Calculated properties

| Formula | Symmetry | Case | Theory | Remark | Result |
|---|---|---|---|---|---|
| SrPdP | P-6m2 | (11-20) surface, 8.2 Å film | DFT-r2SCAN | - | work function φ 3.40 eV |
| A15 Mo3Ir | - | Li on the Ir site, sublattice concentration 1/8 | vdW-DF | - | average DOS within approximately ±0.4 eV of the Fermi level 1.027 states/eV per atom |
| CrAsTe | Pca2_1 | - | DFT-PBEsol | - | lowest zone-centre optic mode frequency (negative when imaginary) 81.35 cm-1 |
| CsHg2TlSe4 | I222 | - | DFT-PBEsol | - | S-wave velocity of the polycrystalline material 1.084 km/s; Debye temperature from elastic constants 111.6 K |
| MoIr3 | P6_3/mmc | Pb on the Mo site, sublattice concentration 1/6 | OFR2 | doubtful: it includes the strain energy of another functional's geometry | energy of substitution 2.89 eV |
| NbW3Se6Te2 | Pm | neutral W vacancy (site 3 of 3), 24-atom cell | DFT-HSE06 | doubtful: the cells may differ in a second way, such as a distortion that only some of them made, so their differences needn't come from the stated change | average DOS within approximately ±0.4 eV of the Fermi level 0.280 states/eV per atom |
| ZrTi2Mn | P4/mmm | (110) surface, 8.5 Å film | HSEsol | - | average DOS within approximately ±0.2 eV of the Fermi level 0.734 states/eV per atom |
| Ru4Pt(10-10) surface | P6_3/mmc | 7.0 Å thick film | DFT-PBEsol | - | average DOS within approximately ±0.2 eV of the Fermi level 1.259 states/eV per atom |
| Mg5La6Ag(010) surface | Cmmm | 16.5 Å thick film | BEEF-vdW | - | average DOS within approximately ±0.2 eV of the Fermi level 1.347 states/eV per atom |
| W4Mo2C3 | Cm | neutral vacancy on the C sublattice (site 1 of 2), cell size N_atoms = 27 | DFT-r2SCAN | - | mean outward relaxation of the nearest neighbours around the defect -0.042 Å; maximum host-atom displacement 0.056 Å |
| Ag3AsS4 | Pmn2_1 | vanadium on the Ag site (site 2 of 2), sublattice concentration 1/12 | DFT-HSE06 | - | calculated widest DOS gap near the Fermi level E_F 0.718 eV; calculated electronic gap between occupied and empty levels 0.718 eV |
| Ta5B2P | Fmmm | Sn on the Ta site (4-fold site), sublattice concentration 1/20 | DFT-PBEsol | - | energy of substitution 4.01 eV |
| GaAl2B2As5 | R3m | - | PET-OMat-S+D3(BJ) (machine-learned potential) | - | Voigt–Reuss–Hill shear modulus 48.30 GPa; Young's modulus E in the Hill approximation 122.3 GPa; elastic stiffness constant C11 149.7 GPa; elastic stiffness constant C12 49.74 GPa; elastic stiffness constant C13 48.60 GPa; elastic stiffness constant C33 197.1 GPa |
| Hg2Zn2STe3 | Cm | (010) surface, 10.8 Å film | SevenNet-l3i5 (machine-learned potential) | - | specific surface energy 0.10 J/m2 |
| MnAu9Ag2 | P4/mmm | neutral O interstitial, 24-atom cell, from the pure elements | DFT-PBEsol | not the ground state | formation energy 1.70 eV |
| ordered Ga0.5Al0.5As0.25Sb0.75(010) surface | Cm | 6.4 Å thick film | DFT-PBEsol | - | E_vac − E_VBM 4.81 eV |
| KAcCl4 | P4/mmm | - | DFT-PBEsol | - | average ε_∞ 2.992; n_avg (long-wavelength limit, mean over directions) 1.730 |
| Mg2Cd5Se2Te5 | Cm | neutral antisite Se on the Cd sublattice (site 4 of 5), cell size N_atoms = 42 | DFT-r2SCAN | - | mean outward relaxation of the nearest neighbours around the defect 0.035 Å; maximum host-atom displacement 0.343 Å |
| Nb4Co5Sb5 | I-4 | - | BLYP | - | calculated widest DOS gap near the Fermi level E_F 1.052 eV; calculated electronic gap between occupied and empty levels 1.052 eV |
| BaSbAsO6(11-20) surface | P312 | 10.3 Å thick film | DFT-HSE06 | - | E_vac − E_VBM 8.05 eV |
| EuRu2Si2 | I4/mmm | - | v2-sregTM | - | net magnetization 1.38 μB per atom |
| CaPtGe | P2_1/c | - | mBEEF | doubtful: it includes the strain energy of another functional's geometry | ΔH_f -0.97 eV/atom |
| Ta4Mo(100) surface | I4/m | 10.9 Å thick film | r2SCAN+D3(BJ) | - | specific surface energy 3.52 J/m2 |
| CuPtSb(001) surface | Cmce | 12.9 Å thick film | DFT-HSE06 | doubtful: it includes the strain energy of another functional's geometry | specific surface energy 1.24 J/m2 |